Calculations on Hf_Nb in Nb2PdSi2 [#127] (1 in 12) with r2SCAN+SOC yield a N(E) within ~0.4 eV of EF of 0.509 states/eV per atom.